First-principles data

Al1 Ga1 La4 Ru4 (C2), biaxially strained by +2.4% in the (100) plane
functional: r2SCAN meta-GGA
lattice parameter a: 9.994 Å
b lattice parameter: 6.073 Å
lattice constant c: 8.071 Å
theoretical density: 7.739 g cm⁻³
average nearest-neighbor distance ⟨dNN⟩: 2.573 Å
minimum first-shell coordination distance d_min of Ru: 2.547 Å

Al2 In4 N3 Sb3 (P3m1), under 1.5 GPa pressure
functional: r2SCAN+rVV10
lattice parameter a: 3.276 Å
lattice constant c: 25.80 Å
theoretical density: 6.376 g cm⁻³
average nearest-neighbor distance ⟨dNN⟩: 2.310 Å
minimum first-shell coordination distance d_min of In: 2.083 Å
longest center-to-vertex distance in the In coordination polyhedron: 2.254 Å

O8 Ti3 Zr1 (Cm)
functional: r2SCAN meta-GGA
lattice parameter a: 12.52 Å
b lattice parameter: 3.809 Å
lattice constant c: 6.681 Å
theoretical density: 3.958 g cm⁻³
average nearest-neighbor distance ⟨dNN⟩: 1.883 Å
∠(a, c) of the conventional cell: 107.1 degrees

Al1 C1 O1 Y1 (R-3m)
functional: r2SCAN meta-GGA
lattice parameter a: 3.457 Å
lattice constant c: 30.95 Å
theoretical density: 4.474 g cm⁻³
average nearest-neighbor distance ⟨dNN⟩: 2.037 Å